monoclinic Ge3Ni2Pt2Si (space group Pm) ((001) biaxial strain, ε = -2%) was studied in MACE-MPA-0 (machine-learned potential), where its elastic strain energy equals 7.524 meV/atom and its direction-averaged in-plane stress σip (positive for tension) equals -4.072 GPa.
Within MACE-MPA-0 (machine-learned potential), tetragonal O6Pb2SnTi (space group P4mm) (+3.6% (110) biaxial strain, out-of-plane dimension fixed) is found to have an elastic strain energy of 22.52 meV/atom and a direction-averaged in-plane stress σip (positive for tension) of 6.376 GPa.
orthorhombic CoNiSi4 (space group Imma) was studied in GFN1-xTB (tight binding), where its cell volume per atom equals 14.2 Å³ per atom.
Within PBEsol, hexagonal N2NbV (space group P-6) ((0001) biaxial strain, ε = -3%) is found to have a N(E) within ~0.4 eV of EF of 0.145 states/eV per atom, an elastic strain energy of 44.51 meV/atom and a direction-averaged in-plane stress σip (positive for tension) of -26.25 GPa.
Within PBEsol, orthorhombic MgO4Zn3 (space group Pmm2) ((001) biaxial strain, ε = -2%) (remark: doubtful) is found to have a static εr of 8.7.
Measurements on NaO3Ta (orthorhombic perovskite, Pnma) at ambient pressure find a band gap of 4.0 eV. Within HSE06@PBE, orthorhombic NaO3Ta (space group Pnma) (external pressure of 6 GPa) is found to have a calculated direct band gap of 4.762 eV.
cubic PtSiV (space group F-43m) was studied in PET-OMat-S (machine-learned potential), where its ΔEf equals -0.46 eV atom⁻¹.
Fe5Pt3Ni4 (space group Pm) (+1.2% biaxial strain in the (001) plane) was studied in PBEsol, where its length of lattice vector a equals 5.210 angstrom, its b lattice parameter equals 3.673 angstrom, its lattice constant c equals 8.084 angstrom, its density ρ equals 12.40 g/cm^3, its mean nearest-neighbour (NN) spacing equals 2.537 angstrom and its shortest bond length from Fe to its first coordination sphere equals 2.489 angstrom.